revPBE gives a two-dimensional crystal of NaGaSeTe (remark: doubtful) a work function of 4.53 eV.

PBE predicts that VNbO<sub>4</sub> (Cmmm) (-4.5% uniaxial strain along [100]) has a density of states within about 0.2 eV of the Fermi level of 0.659 states/eV per atom, a spin polarisation near the Fermi level of 87.01 % and a largest spin moment on one atom of 1.288 μB.

PET-MAD-S 1.6 (machine-learned potential) predicts that InBN<sub>2</sub> (P3m1) (remark: doubtful: the cell is unstable against strain in DFT) has an elastic constant C11 of 1.44 GPa, an elastic constant C12 of 377.6 GPa, an elastic constant C13 of 116.1 GPa, an elastic constant C33 of 570.5 GPa and an elastic constant C44 of 42.74 GPa.

PBEsol gives NaAgCl<sub>2</sub> (P4/mmm) (+2.4% biaxial strain in the (110) plane) a lattice constant a of 3.904 Å, a lattice constant c of 5.619 Å, a density of 3.915 g/cm³, a mean distance to the nearest neighbour of 2.702 Å, a shortest distance from Na to its first shell of neighbours of 2.702 Å and a longest distance from Na to its first shell of neighbours of 2.818 Å.

vdW-DF-cx predicts that SnZnS2 (P-6m2) has a volume of 26.8 Å³/atom.

MACE-MPA-0 (machine-learned potential) predicts that a sheet of InGaSSe (+4.8% uniaxial strain in its plane, at right angles to a shortest lattice vector, other dimensions held) has an energy relative to the unstrained cell of 13.10 meV/atom and a uniaxial stress, positive in tension of 2.554 N/m.

PBEsol gives AuScO2 (R-3m) a density of 8.363 g/cm³, a mean distance to the nearest neighbour of 2.049 Å, a lattice constant a of 3.221 Å, a lattice constant c of 18.16 Å and a mean distance from the Sc site to its 6 nearest neighbours of 2.110 Å.

RPBE gives LuNbO<sub>4</sub> (lutetium niobate) (Cmmm) (remark: doubtful: it includes the strain energy of another functional's geometry) a formation energy of -2.85 eV/atom.

PBEsol+SOC predicts that ordered InAs<sub>0.5</sub>Sb<sub>0.5</sub> (R-3m) has a density of states within about 0.2 eV of the Fermi level of 0.535 states/eV per atom and a mean Fermi velocity of 7.776 10⁵ m/s.

PET-OMat-S (machine-learned potential) gives OsRu<sub>3</sub>Sb<sub>8</sub> (C2/m) a formation energy of -0.17 eV/atom.

LDA predicts that ordered SnGe<sub>0.5</sub>Si<sub>1.5</sub>N<sub>4</sub> (Pm) (-3% biaxial strain in the (010) plane) has an electron effective mass of 0.36 m_e.

GFN1-xTB (tight binding) gives GaP (gallium phosphide) (P6<sub>3</sub>mc) (on the lattice of InP) an elastic constant C44 of 25.81 GPa, a Poisson's ratio (Hill average) of 0.133, a longitudinal speed of sound in a polycrystal of 4.634 km/s, a transverse speed of sound in a polycrystal of 3.016 km/s and an elastic Debye temperature of 329.4 K. Experimentally, unstrained GaP (F-43m) has a Poisson's ratio of 0.31 (single crystal), a longitudinal speed of sound of 6.32 km/s (298 K) and a transverse speed of sound of 3.75 km/s. Experimentally, unstrained GaP (cubic, F-43m) has a Debye temperature of 460 K.